Computed values

Q: What does DFT-r2SCAN give for the (11-20) surface of Co2AuCu3Sn6 (space group P312) (10.6 Å film)?
A: The work function is 4.5 eV.

Q: What does DFT-PBEsol give for palladium incorporated on the ruthenium sublattice (site 3 of 4) in Ti2NbRu3 (space group P4/mmm, No. 123) (16.7% Pd-doped)?
A: The density of states within about 0.4 eV of the Fermi level is 0.864 states/eV per atom.

Q: What does DFT-r2SCAN give for ordered Ba2CuO2I0.5Cl0.5Br (space group Amm2, No. 38)?
A: The theoretical band gap is 0.0 eV.

Q: What does MS-PBEl give for nickel incorporated on the aluminum sublattice in MoAl12 (space group Im-3, No. 204) (2.08% Ni-doped)?
A: The density of states within about 0.4 eV of the Fermi level is 0.393 states/eV per atom.

Task: estimate the r2SCAN+SOC result for YRuCu (space group C2/m, No. 12).
Answer: density of states within about 0.4 eV of the Fermi level 0.621 states/eV per atom

Task: estimate the DFT-PBEsol result for CaMgS2 (space group Cmcm, No. 63).
Answer: lowest optical phonon at the zone centre (negative if imaginary) 83.49 cm⁻¹

Q: What does DFT-PBEsol give for a (010) slab of ordered Cd0.8Hg0.2Se0.2Te0.8 (space group Cm, No. 8) (slab thickness = 4.5 Å)?
A: The theoretical smallest direct gap is 1.817 eV.

Q: What does DSH give for phosphorus incorporated on the magnesium sublattice in calcium titanate-type MgAl2O4 (25% P-doped)?
A: The theoretical widest gap near the Fermi level is 4.270 eV, the theoretical gap between filled and empty levels is 4.270 eV, the net spin moment of the cell is 1 μB and the largest spin moment on one atom is 0.256 μB.

Task: estimate the DFT-r2SCAN result for the (110) surface of Fr2TeS2 (space group Cmc21) (12.8 Å film).
Answer: theoretical smallest direct gap 1.774 eV

Task: estimate the optB88-vdW result for BaPb3 (space group R-3m, No. 166).
Answer: density of states within about 0.4 eV of the Fermi level 0.477 states/eV per atom

Q: What does DFT-PBEsol give for germanium incorporated on the oxygen sublattice in rutile SnO2 (space group P4_2/mnm, No. 136) (12.5% Ge-doped)?
A: The theoretical gap between filled and empty levels is 0.000 eV.

Q: What does rVV10 give for cobalt incorporated on the tantalum sublattice (site 2 of 2) in 6R-TaSe2 (1 of 8 replaced) (remark: doubtful)?
A: The substitution energy is 1.7 eV.

Task: estimate the SevenNet-0 (machine-learned potential) result for Ru3Ir2Co5 (space group P3m1, No. 156).
Answer: shear modulus (Hill average) 50.24 GPa, Young's modulus (Hill average) 142.4 GPa, elastic constant C11 428.7 GPa, elastic constant C12 313.9 GPa, elastic constant C13 195.0 GPa and elastic constant C33 365.1 GPa

Q: What does TASK give for barium incorporated on the yttrium sublattice in orthorhombic YAlO3 (1 of 8 replaced)?
A: The net spin moment of the cell is 0.997 μB and the largest spin moment on one atom is 0.177 μB.

Q: What does rev-vdW-DF2 give for the (100) surface of Ba2TaS2Se2 (space group I4/mmm) (9.5 Å film)?
A: The work function is 3.4 eV.

Task: estimate the rVV10 result for CoIn4 (space group Pm-3m).
Answer: formation energy 0.1 eV/atom

Q: What does DFT-HSE06 give for sulfur incorporated on the fluorine sublattice (next to 1 Al) in weberite (Na2MgAlF7) (1 of 28 replaced)?
A: The lattice constant a is 7.131 Å, the lattice constant b is 10.04 Å, the lattice constant c is 7.504 Å, the mean distance from the doped site to its nearest neighbour is 2.321 Å and the change in volume per atom is 3.232 %.

Q: What does DFT-r2SCAN give for a neutral Ag interstitial in PdAg8 (space group I4/mmm) (27-atom cell, Pd-rich) (remark: doubtful: the cell, or its vacuum, may be too small for this result)?
A: The formation energy is 4.7 eV.

Q: What does DFT-r2SCAN give for a (110)-oriented film of Cs2LiFeCl6 (thickness: approx. 14 Å) (remark: not the ground state)?
A: The electron affinity is 5.7 eV.

Q: What does PBEsol+D3 give for HgHI (space group P1, No. 1) (remark: doubtful)?
A: The hole mass (harmonic mean over directions) is 3.476 m_e.

Q: What does DFT-PBEsol give for carbon incorporated on the nitrogen sublattice (site 5 of 6) in HfZr4NbN6 (space group P3m1, No. 156) (1 of 18 replaced) (remark: doubtful)?
A: The substitution energy is 1.3 eV.

Task: estimate the DFT-r2SCAN result for the (10-10) surface of AuCuSn2 (space group P-3m1) (3.7 Å film).
Answer: work function 4.5 eV

Task: estimate the DFT-PBEsol result for silicon incorporated on the gallium sublattice in Rh7Ga (space group Fm-3m, No. 225) (1 of 4 replaced).
Answer: density of states within about 0.4 eV of the Fermi level 1.032 states/eV per atom

Task: estimate the DFT-HSE06 result for a (11-20) slab of BaTa2O6 (space group P-31m, No. 162) (slab thickness = 8.0 Å).
Answer: ionization energy 8.5 eV

Task: estimate the DFT-PBEsol result for a (010) slab of MnCoAlB2 (space group Amm2, No. 38) (slab thickness = 8.7 Å).
Answer: density of states within about 0.2 eV of the Fermi level 0.689 states/eV per atom

Task: estimate the optPBE-vdW result for ordered Mg0.25Cd0.25Zn0.5Te (space group Pm, No. 6) (remark: doubtful: it includes the strain energy of another functional's geometry).
Answer: formation energy -0.5 eV/atom

Q: What does DFT-HSE06 give for silver incorporated on the gold sublattice in Co2AuSi4 (space group R-3m, No. 166) (1 of 4 replaced)?
A: The density of states within about 0.4 eV of the Fermi level is 0.295 states/eV per atom.

Q: What does DFT-PBEsol give for the (101) surface of MoCr8 (space group I4/mmm) (10.8 Å film)?
A: The surface energy is 3.7 J/m2.

When CdS (wurtzite, P63mc) is measured, the band gap is 2.42 eV (at Γ).
Q: What does DFT-PBEsol give for CdS (space group R3m)?
A: The theoretical widest gap near the Fermi level is 1.049 eV and the theoretical gap between filled and empty levels is 1.049 eV.

Q: What does mBEEF give for Sc3NiCu2 (space group Cmmm, No. 65)?
A: The density of states within about 0.2 eV of the Fermi level is 0.667 states/eV per atom.

Task: estimate the mBEEF result for Cd substituting for Al in Co2Al2Si (space group P-3m1) (1 in 12) (remark: doubtful: it includes the strain energy of another functional's geometry).
Answer: substitution energy 2.0 eV

Task: estimate the DFT (LDA) result for a (11-20) film of Ir2CoAl (about 8 Å thick, with Ag for the outermost Al).
Answer: net magnetic moment 0.3 μB/atom